Simulation summary

Within evGW0@r2SCAN, Hg substituting for Cd in Cu2CdGeSSe3 (P1) (1 in 5) is found to have a calculated largest E_g near the Fermi energy of 0.337 eV and a calculated gap between the highest occupied and lowest unoccupied levels of 0.337 eV.
Within r2SCAN, Sn_Al in Pt3Al (P4/mbm) (1 in 8) (remark: doubtful: the cells may differ in a second way, such as a distortion that only some of them made, so their differences needn't come from the stated change) is found to have an average distance from the dopant site to its 10 nearest neighbors of 2.789 Å.
Within HSE06, neutral V_Se (site 3 of 3) in Sc6BSe5 (C2/m) (36-atom cell) is found to have a near-Fermi-level density of states (DOS, window half-width ≈ 0.4 eV) of 0.375 states/eV per atom.
Within r2SCAN, Ba2NiF6 (P-3m1) (remark: doubtful) is found to have an effective mass of electrons of 4.96 m0.
Within LDA, Al2InGaTeSe3 (Pm) (remark: doubtful: it includes the strain energy of another functional's geometry) is found to have a formation energy referenced to the R3m phases of In3GaTeSe3 and Al3GaTeSe3 of -10.65 meV per atom.
NaLiAg4Cl6 (Cmmm) was studied in LDA, where its mean atomic volume equals 19.0 Å³ per atom.
SnGe4Si7 (Cm) was studied in WC (remark: doubtful: it includes the strain energy of another functional's geometry), where its heat of formation equals 0.07 eV per atom.
Neutral B_i in Ta6WC7 (P-1) (42-atom cell, from the pure elements) was studied in r2SCAN+D3(BJ) (remark: doubtful: it includes the strain energy of another functional's geometry), where its E_form equals 2.89 eV.
Neutral V_Ba (14-fold site) in Ba3In5 (P63/mmc) (32-atom cell) was studied in HISS, where its near-Fermi-level density of states (DOS, window half-width ≈ 0.4 eV) equals 0.436 states/eV per atom.
Within optB88-vdW, Si_C in MgTi2C (R-3m) (1 in 7) is found to have a near-Fermi-level density of states (DOS, window half-width ≈ 0.4 eV) of 0.631 states/eV per atom.
CaMg3Cu3(0001) (P63/m) (4.2 Å film) was studied in PBEsol (remark: doubtful), where its near-Fermi-level density of states (DOS, window half-width ≈ 0.2 eV) equals 0.452 states/eV per atom.
Within r2SCAN+SOC, neutral B_i in BaPdSb2 (P21/m) (32-atom cell, from the pure elements) (remark: doubtful: it includes the strain energy of another functional's geometry) is found to have an E_form of 3.12 eV.
Mn_Ta in Ta2O5 (Pmmn) (12.5% Mn) was studied in HSE06, where its a equals 3.809 Å, its length of lattice vector b equals 12.81 Å, its unit-cell parameter c equals 3.866 Å, its average distance from the dopant site to its 6 nearest neighbors equals 1.884 Å and its relative change in volume per atom equals -2.125 %.
A neutral Li interstitial in Li2TlMnBr6 (P-1) (30-atom cell, from the pure elements) was studied in r2SCAN, where its E_form equals -2.82 eV.
Zn substituting for Pt (site 2 of 2) in D024 TiPt3 (P63/mmc) (1 in 24) was studied in r2SCAN+SOC, where its near-Fermi-level density of states (DOS, window half-width ≈ 0.4 eV) equals 0.535 states/eV per atom.
Within r2SCAN+rVV10, S_I in Na2TcI6 (R-3) (1 in 24) is found to have an a of 7.521 Å, a unit-cell parameter c of 18.64 Å, an average distance from the dopant site to its 3 nearest neighbors of 2.778 Å and a relative change in volume per atom of -0.992 %.
When PtSn2 (Fm-3m) is measured, a = 6.43 Å (fluorite type (C1), 298 K). fluorite-type PtSn2 was studied in r2SCAN, where its a equals 6.484 Å, its crystal density equals 10.54 g/cm³, its nearest-neighbor distance averaged over all atoms equals 2.808 Å and its separation of the closest pair of atoms equals 2.808 Å.
Within r2SCAN+SOC, Hf2TiAl3(10-10) (P63/mmc) (9.2 Å film) is found to have a work function of 3.99 eV.
The (110) surface of Mg2STe (I-42d) (6.4 Å film) was studied in PBEsol, where its CBM depth below vacuum equals 3.23 eV.
MgZn2(001) (C2/c) (9.7 Å film) was studied in PBEsol, where its near-Fermi-level density of states (DOS, window half-width ≈ 0.2 eV) equals 0.284 states/eV per atom.
Within HSE06, Sn2Ge3SeTe4 (Cm) is found to have a calculated largest E_g near the Fermi energy of 0.542 eV and a calculated gap between the highest occupied and lowest unoccupied levels of 0.542 eV.
Bi_Sn in YRh3Sn2 (P6mm) (1 in 12) was studied in r2SCAN, where its near-Fermi-level density of states (DOS, window half-width ≈ 0.4 eV) equals 0.302 states/eV per atom.
Within r2SCAN, neutral V_Ru in TaRu2Fe (Fm-3m) (32-atom cell, from the pure elements) is found to have an E_form of 2.32 eV.
Measurements on SeO2 (selenolite, tetragonal, P42/mbc) find a density of 4.161 g/cm³ (299 K, X-ray diffraction). Within HSE06+D3, SeO2 (Pmc21) is found to have an a of 5.071 Å, a length of lattice vector b of 4.501 Å and a crystal density of 4.136 g/cm³.
A (110) film of YSc2Cu (about 8 Å thick (on the ordered crystal's own axes), with Li for the outermost Sc) was studied in r2SCAN, where its work function equals 3.03 eV.
NbW2Mo(110) (F-43m) (4.5 Å film) was studied in PBEsol, where its work function equals 4.47 eV.
Within PBEsol+D3(BJ), Sn_Al (site 1 of 3) in GaAl5As4Sb2 (P2) (1 in 10) (remark: doubtful: it includes the strain energy of another functional's geometry) is found to have a ΔE_sub of 1.13 eV.
Au2Zn3(100) (Fdd2) (9.2 Å film) was studied in r2SCAN, where its work function equals 4.69 eV.
A (11-20) film of BaCu2Al (about 13 Å thick (on the ordered crystal's own axes), with La for the outermost Ba) was studied in HSE06, where its work function equals 3.84 eV.
Hf5CN4 (C2/m) was studied in BEEF-vdW, where its near-Fermi-level density of states (DOS, window half-width ≈ 0.2 eV) equals 0.275 states/eV per atom.
YC(010) (C2/m) (5.2 Å film) was studied in PBEsol, where its work function equals 3.20 eV.
Within r2SCAN+D3(BJ)-ATM, neutral V_Bi (site 3 of 3) in Sc2Bi3SbTe9 (P1) (30-atom cell) (remark: doubtful: the moment doesn't fit the electron count, so bands are partly filled on this k-mesh) is found to have a calculated largest E_g near the Fermi energy of 1.141 eV and a calculated gap between the highest occupied and lowest unoccupied levels of 0.000 eV.